Computed values

| Formula | Space group | Case | Method | Remark | Result |
|---|---|---|---|---|---|
| Li2Cd2PAs | R3m, #160 | - | GGA-PBEsol | - | Voigt–Reuss–Hill shear modulus 35.77 GPa; modulus of elasticity (Hill average) 88.59 GPa; second-order elastic constant C11 105.8 GPa; second-order elastic constant C12 33.00 GPa; second-order elastic constant C13 30.14 GPa |
| MgZn2C3N6 | C2/m, #12 | - | GGA-PBEsol | - | average electron effective mass 0.78 mₑ |
| NaCd2GaO4 | I-42m | - | r²SCAN | - | E_f -1.60 eV per atom |
| LaAu3Cu2 | P6/mmm | - | r²SCAN | - | E_f -0.40 eV per atom |
| Ca2SrWO6 | C2/m | - | GGA-PBEsol | - | calculated Eg (direct) 2.953 eV |
| Hf2ZrPt | P4/mmm, #123 | - | GGA-PBEsol | - | frequency of the lowest Γ-point optical mode (negative values denote imaginary frequencies) 92.93 cm⁻¹; ab-plane electron-phonon resistivity at room temperature 31.71 μΩ-cm; phonon-limited resistivity along the c axis at room temperature 47.17 μΩ-cm; electron mean free path at room temperature 3.734 nm |
| Sr2YScNi4Zn2 | C222, #21 | - | PET-OMat-S (machine-learned potential) | - | E_f -0.22 eV per atom |
| LiLuSi2O6 | R-3, #148 | - | GGA-PBEsol | - | static εr 11.2 |
| MgSn4Se5 | C2/m, #12 | - | r²SCAN | without LO-TO splitting | highest-frequency Γ mode without LO–TO splitting 203 cm⁻¹ |
| Al4NAs2P | P3m1, #156 | - | HISS | - | average electron effective mass 0.21 mₑ |
| NbNi | P2_1/m, #11 | - | PET-OMat-S (machine-learned potential) | - | frequency of the lowest Γ-point optical mode (negative values denote imaginary frequencies) 110.5 cm⁻¹ |
| Hg3Zn3Se4Te2 | Cm, #8 | at 1.5 GPa | GGA-PBEsol | without LO-TO splitting | highest-frequency Γ mode without LO–TO splitting 218 cm⁻¹ |
| Si2Se3 | R-3m, #166 | - | r2SCAN+rVV10 | - | ρ 4.711 g/cm^3; nearest-neighbor distance averaged over all atoms 2.511 Å; cell parameter a 3.607 Å; c-axis length 27.50 Å; average nearest-neighbor distance at the 6-coordinate Si site 2.559 Å |
| BaZn2Ge2 | Fmmm, #69 | - | r²SCAN | - | ρ 6.354 g/cm^3; nearest-neighbor distance averaged over all atoms 2.780 Å; cell parameter a 6.428 Å; b-axis length 6.429 Å; c-axis length 10.46 Å; average nearest-neighbor distance at the 16-coordinate Ba site 3.465 Å |
| InGa4N5 | I-4m2 | - | GGA-PBEsol | - | average electron effective mass 0.11 mₑ |
| Y2Ge2O7 | C2/m | +2% biaxial strain in the (001) plane | GGA-PBEsol | - | calculated energy gap 3.89 eV |